| formula | symmetry | system | functional | result |
|---|---|---|---|---|
| Li2O | Fm-3m | +1% uniaxial strain along [001], other dimensions held | rigid-ion Morse (force field) | energy relative to the unstrained structure 0.453 meV per atom; uniaxial tensile stress (negative in compression) 1.758 GPa |
| RbIn<sub>2</sub>TlSe<sub>4</sub> | P-6m2 | +2% biaxial strain in the (10-10) plane, other dimensions held | SevenNet-0 (machine-learned potential) | energy relative to the unstrained structure 4.692 meV per atom; mean in-plane stress σ<sub>∥</sub> (positive = tensile) 1.220 GPa |
| SnBi4S7 | P-3m1 | +2.4% uniaxial strain along [11-20], other dimensions held | rVV10 | energy relative to the unstrained structure 4.220 meV per atom; uniaxial tensile stress (negative in compression) 2.068 GPa |
| Ge<sub>3</sub>Si<sub>5</sub> | R3m | -1.6% uniaxial strain along [0001] | Tersoff (force field) | energy relative to the unstrained structure 2.758 meV per atom; uniaxial tensile stress (negative in compression) -2.636 GPa |
| Al<sub>2</sub>Tl<sub>2</sub>SSe<sub>3</sub> | P3m1 | -3% biaxial strain in the (0001) plane | r²SCAN | energy relative to the unstrained structure 17.23 meV per atom; mean in-plane stress σ<sub>∥</sub> (positive = tensile) -4.204 GPa |
| α-PbO2-type GeO2 | Pbcn | +1.5% shear strain between [010] and [100] | GGA-PBEsol | energy relative to the unstrained structure 1.057 meV per atom; τ 2.444 GPa |
| NaLiIn<sub>2</sub>Te<sub>4</sub> | I-4 | +4.5% shear strain between [001] and [100] | PBEsol+D3(BJ) | energy relative to the unstrained structure 1.533 meV per atom; τ 0.335 GPa |
| Cd<sub>3</sub>HgS<sub>2</sub>Te<sub>2</sub> | P3m1 | +2% uniaxial strain along [0001], other dimensions held | r2SCAN+rVV10+SOC | energy relative to the unstrained structure 2.986 meV per atom; uniaxial tensile stress (negative in compression) 1.606 GPa |
| InGaTe3 | Cmc21 | +3% uniaxial strain along [100] | r2SCAN+rVV10 | energy relative to the unstrained structure 4.941 meV per atom; uniaxial tensile stress (negative in compression) 1.586 GPa |
| Pb<sub>2</sub>Sb<sub>2</sub>O<sub>4</sub>BrCl | Amm2 | +1.6% uniaxial strain along [001], other dimensions held | GGA-PBEsol | energy relative to the unstrained structure 0.812 meV per atom; uniaxial tensile stress (negative in compression) 0.838 GPa |
| rocksalt InN | Fm-3m | +1% uniaxial strain along [111] | PET-OMAD-S (machine-learned potential) | energy relative to the unstrained structure 1.140 meV per atom; uniaxial tensile stress (negative in compression) 2.903 GPa |
| delafossite ScCuO<sub>2</sub> | R-3m | -3.6% uniaxial strain along [0001] | vdW-DF-cx | energy relative to the unstrained structure 16.16 meV per atom; uniaxial tensile stress (negative in compression) -11.09 GPa |
| Mg2ZnAs2 | P3m1 | -1.5% biaxial strain in the (0001) plane | GGA-PBEsol | energy relative to the unstrained structure 4.220 meV per atom; mean in-plane stress σ<sub>∥</sub> (positive = tensile) -2.275 GPa |
| In<sub>5</sub>SnSb<sub>3</sub>Te | P1 | -2.4% uniaxial strain along [010] | PET-OMat-S (machine-learned potential) | energy relative to the unstrained structure 2.709 meV per atom; uniaxial tensile stress (negative in compression) -0.997 GPa |
| MgCdTe<sub>2</sub> | P-4m2 | +3% biaxial strain in the (001) plane | PET-MAD-S 1.6 (machine-learned potential) | energy relative to the unstrained structure 5.818 meV per atom; mean in-plane stress σ<sub>∥</sub> (positive = tensile) 0.954 GPa |
| Pd<sub>7</sub>Cd | Fm-3m | -2.4% uniaxial strain along [110] | MACE-MPA-0 (machine-learned potential) | energy relative to the unstrained structure 4.048 meV per atom; uniaxial tensile stress (negative in compression) -3.591 GPa |